First-principles data

r2SCAN+rVV10 gives the reaction O-[C3H9Si]* + MoOCl4 → O-MoCl4(O[C3H9Si])* at a full inhibitor layer of (dimethylamino)trimethylsilane (bound by SiMe3(NMe2) + H* → SiC3H9* + C2H7N; 2.8 per nm²) on amorphous SiO₂ surface with an OH density of 4.1 nm⁻² (1.45 nm² surface unit cell) (remark: one patch of a glass that a learned potential made; the slab has a lower form) a transition-state Bader charge of the reacting Si atom of 2.95 e and a transition-state Bader charge of the reacting Mo atom of 2.48 e.